## ordered In0.25Al0.75Sb (P-43m), Ce substituting for In (CeIn)
r2SCAN+rVV10 with HSE06 band edges results
zero-phonon line (ZPL) for hole capture at q = -1: 1.31 eV
lattice relaxation energy for hole capture by the -1 charge state: 0.12 eV
average phonon energy ⟨ħω⟩ for hole trapping at a defect of charge -1: 25 meV
emission maximum assuming radiative hole capture by a center of charge -1: 1.20 eV
emission linewidth at 300 K for hole capture by the -1 charge state: 0.19 eV

## RhAuZn2 (P4/mmm), 197Au Mössbauer spectroscopy
DFT-r2SCAN results
nuclear quadrupole splitting of Au: 3.00 mm/s
electric field gradient Vzz at Au: 28.2 ×10²¹ V/m²
Au-site field-gradient asymmetry parameter: 0.00

## ordered In0.875Al0.125P (F-43m), native In interstitial (In_i), defect formation energy minimized over growth conditions
r2SCAN+rVV10 with HSE06 band edges results
remark: further charges may be stable
ΔHf (EF = E_VBM + Eg/2): 2.71 eV

## Mg14FeVO16 (Pmmm)
DFT-r2SCAN results
spin-wave velocity along the slowest direction: 0.65 km s⁻¹

## m-HfO2, Nb–O defect pair (Nb_Hf–O_i)
DFT-HSE06 results
Eb (positive if bound) for (Nb_Hf-O_i)³⁺ formed from Nb_Hf¹⁺ + O_i²⁺: -0.39 eV
Eb (positive if bound) for (Nb_Hf-O_i)²⁺ formed from Nb_Hf¹⁺ + O_i¹⁺: -0.20 eV
Eb (positive if bound) for (Nb_Hf-O_i)¹⁻ formed from Nb_Hf¹⁺ + O_i²⁻: 0.67 eV
Eb (positive if bound) for (Nb_Hf-O_i)²⁻ formed from Nb_Hf⁰ + O_i²⁻: 0.19 eV

## Ba2Au3ZnGa4 (P-4m2)
DFT-r2SCAN results
shear modulus: 17.6 GPa
E: 48.5 GPa
Poisson's ratio (μ): 0.38
elastic anisotropy (universal index): 0.91

## Hf2PdPt (Pmn21)
DFT-r2SCAN results
electric field gradient Vzz at Pt: 29.8 ×10²¹ V/m²
Pt-site field-gradient asymmetry parameter: 0.01

## Zr5NiSb3 (P63/mcm), neutral Sb vacancy (VSb), Sb-rich
DFT-r2SCAN results
energy of formation with atoms fixed at their unrelaxed positions: 4.21 eV

## Cu2ZnSnS4 (I-4)
GW (G0W0@r2SCAN) results
theoretical direct gap Eg^dir: 1.19 eV
theoretical E_gap with SO coupling: 1.18 eV
theoretical minimum direct band gap with spin-orbit coupling: 1.18 eV

## Sc3IrAg (Cmcm)
DFT-r2SCAN results
electric field gradient Vzz at Ir: -5.39 ×10²¹ V/m²
Ir-site field-gradient asymmetry parameter: 0.06
abs(CQ) for Ir: 106 MHz
highest nuclear quadrupole resonance frequency of iridium: 53.2 MHz

## CoRhIrPt (P4mm)
r2SCAN + SOC results
Ir orbital magnetic moment (spin quantization axis along a): -0.001 μB
Pt orbital magnetic moment (spin quantization axis along a): 0.075 μB

## Cu2MgO4 (I41/a)
GW (G0W0@r2SCAN) results
theoretical direct gap Eg^dir: 1.69 eV
theoretical E_gap with SO coupling: 1.60 eV
theoretical minimum direct band gap with spin-orbit coupling: 1.69 eV

## IrMoTe4 (P1)
r2SCAN+rVV10 results
cell volume per atom: 26.3 Å^3/atom

## BaAgScS3 (Pnma), Mn on Sc's site, in the growth that favours it most
r2SCAN with HSE06 band edges results
defect formation energy of the +1 charge state for EF at the valence band edge: 0.64 eV
defect formation energy of the 0 charge state for EF at the valence band edge: 0.63 eV
defect formation energy of the -1 charge state for EF at the valence band edge: 1.15 eV

## Ca3N2 (Ia-3), at 300 K
DFT-r2SCAN results
median free path of the heat carriers: 72 nm
median group velocity of heat-carrying phonons: 3.7 km s⁻¹
median phonon scattering time for heat-carrying modes: 16 ps

## Sc2(CN2)3 (R-3c), T = 300 K
DFT-r2SCAN results
phonon frequency below which 90% of the heat is carried for a grain size of 100 nm: 245 cm^-1

## SrIrAl6 (P4/mmm)
DFT-r2SCAN results
electric field gradient Vzz at Ir: 8.60 ×10²¹ V/m²
Ir-site field-gradient asymmetry parameter: 0.00

## Fm-3m LaP(100) on I-42d SiO2(001)
r2SCAN+rVV10 results
work of separation W_sep: 0.74 J/m2
interfacial dipole shift: -1.32 eV

## Ag2AlBS4 (I-4)
DFT-r2SCAN results
rms vibrational amplitude of sulfur in the c direction at 298 K: 0.109 Å
rms displacement of S perpendicular to c at 298 K: 0.095 Å

## Na14Cd2O9 (P-3), native Cd interstitial (Cd_i), defect formation energy minimized over growth conditions
r2SCAN with HSE06 band edges results
remark: further charges may be stable
defect formation energy of the +2 charge state for EF at the valence band edge: -2.91 eV
defect formation energy of the +1 charge state for EF at the valence band edge: -0.41 eV

## Ra2In2O5 (Ima2), Mg substituting for In (MgIn), 4b site (0.25, 0.56, 0.02), under growth conditions most favorable to the defect
r2SCAN with HSE06 band edges results
defect formation energy of the 0 charge state for EF at the valence band edge: 1.09 eV
defect formation energy of the -1 charge state for EF at the valence band edge: 1.83 eV

## Y2PtSi3 (P6/mmm)
DFT-r2SCAN results
electric field gradient Vzz at Pt: 16.8 ×10²¹ V/m²
Pt-site field-gradient asymmetry parameter: 0.00
Si-site field-gradient asymmetry parameter: 0.92

## α-LiSiON
DFT-r2SCAN results
Kurtz–Perry effective second-harmonic generation coefficient dKP: 0.33 pm/V
largest nonlinear optical coefficient d with fundamental and second harmonic polarised in the same direction: 0.40 pm/V
Miller's ratio: 0.031 pm/V

## BiCrS2 (R-3m)
r2SCAN + SOC results
orbital contribution to the Cr magnetic moment with spins oriented along the c axis: -0.019 μB